cubic strontium palladium silicide SrPdSi (space group No. 198), (001) surface plane, 6.5-Å-thick slab by SCAN+rVV10 (remark: doubtful: it includes the strain energy of another functional's geometry) -> surface energy σ 1.23 J m-2
rock-salt ZrN (space group Fm-3m), Se substituting for N, 1 in 27 by PBEsol -> electronic density of states near the Fermi level (within about 0.4 eV) 0.333 states/eV per atom
hexagonal lanthanum copper phosphide La2Cu6P3 (space group No. 189), (10-10) surface plane, 18.5-Å-thick slab by HSE06 -> work function 2.77 eV
orthorhombic ordered In0.75Ga0.25As (space group No. 25), Al_In (site 2 of 2), substituted fraction x = 1/12 by r²SCAN -> substitution energy E_sub -0.42 eV
CuIn2 (space group I41/acd), neutral In vacancy (11-fold site), 24-atom cell by r2SCAN+D3(BJ) -> electronic density of states near the Fermi level (within about 0.4 eV) 0.315 states/eV per atom
monoclinic indium gallium aluminum oxide InGa2AlO6 (space group No. 15), (001) surface plane, 5.2-Å-thick slab by MACE-MPA-0 (machine-learned potential) -> surface energy σ 0.97 J m-2
BaRh2Sb (space group R-3m), (10-10) surface, 3.9 Å film by MACE-MPA-0 (machine-learned potential) -> surface energy σ 0.95 J m-2
orthorhombic Al2In3P4As (space group No. 44) by HISS -> calculated smallest valence-to-conduction band gap at the same k-point 2.408 eV
Ta2W2S5Se3 (space group P3m1) by LDA -> electronic density of states near the Fermi level (within about 0.4 eV) 0.347 states/eV per atom
rhombohedral Mg4Pd3 intermetallic (space group No. 148), Cu_Pd, substituted fraction x = 1/12 by LDA (remark: doubtful) -> electronic density of states near the Fermi level (within about 0.4 eV) 0.378 states/eV per atom
monoclinic Pt2Ni5 intermetallic (space group No. 12) by PBEsol -> electronic density of states near the Fermi level (within about 0.2 eV) 1.514 states/eV per atom, near-EF spin polarization -67.86 %, Hill-averaged shear modulus GH 98.17 GPa, VRH-averaged elastic modulus E 259.5 GPa, maximum site-projected spin moment 0.723 Bohr magnetons, Voigt-Reuss-Hill Poisson ratio ν_VRH 0.322
trigonal La2Pd6In intermetallic (space group No. 164), (10-11) surface plane, 15.5-Å-thick slab by HSE06 -> calculated bandgap 0.00 eV
monoclinic Nb2W2Mo3 intermetallic (space group No. 12), (100) surface plane, 9.9-Å-thick slab by vdW-DF-cx -> work function 3.63 eV
Bi4SeTe5 (space group C2/m), (010) surface, 4.3 Å film by HSE12 -> calculated smallest valence-to-conduction band gap at the same k-point 0.834 eV
SrCaTi2O6 (space group I-42m), (100) surface, 10.8 Å film by r²SCAN -> ionization potential 6.52 eV
tetragonal strontium iridium gallium silicide Sr2Ir2GaSi (space group No. 99) by r²SCAN -> volume per atom 23.3 Å³ per atom
orthorhombic ordered AlAs0.5Sb0.5 (space group No. 26), (010) surface plane, 21.7-Å-thick slab by HISS -> ionization potential 5.46 eV
tetragonal hafnium copper silicide HfCu2Si2 (space group No. 139) by r²SCAN -> volume per atom 14.0 Å³ per atom
hexagonal BaHfAu2Ga2 intermetallic (space group No. 187), (11-20) surface plane, 8.9-Å-thick slab by HSE06 -> electronic density of states near the Fermi level (within about 0.2 eV) 0.547 states/eV per atom
tetragonal TiVZn4 intermetallic (space group No. 123), (110) surface plane, 3.8-Å-thick slab by HSE06 (remark: doubtful) -> electronic density of states near the Fermi level (within about 0.2 eV) 0.395 states/eV per atom
1T-niobium diselenide, Sb_Nb, substituted fraction x = 1/9 by r²SCAN -> electronic density of states near the Fermi level (within about 0.4 eV) 0.452 states/eV per atom
LiCaSb (space group Pnma), (001) surface, 12.3 Å film by HSE12 -> electron affinity 1.61 eV
trigonal ordered Sr0.5Ca0.5Si2 (space group No. 164), (11-20) surface plane, 3.9-Å-thick slab by HSE06 (remark: doubtful: this k-mesh is coarse for a metal) -> ionization potential 4.00 eV
CaF2 (space group Fm-3m) by HSE06 -> unit-cell edge length a 5.478 Å, crystallographic density Dx 3.155 g/cm^3, mean nearest-neighbor separation 2.372 Å, average distance between Ca and its 8 nearest neighbours 2.372 Å; vs experiment: a = 5.464 Å (cubic), density 3.18 g/cm³ (cubic, 293 K)